First-principles data

Ni-substituting Cu at the [001] symmetric tilt Σ5 (310) grain boundary in CsCl-type NiAl (substituting on the most compressed Ni site, one solute atom per 0.78 nm²) was studied in r2SCAN meta-GGA (remark: not checked against measurements), where its segregation energy relative to a substitutional site in bulk NiAl (negative = favorable segregation) equals 0.02 eV.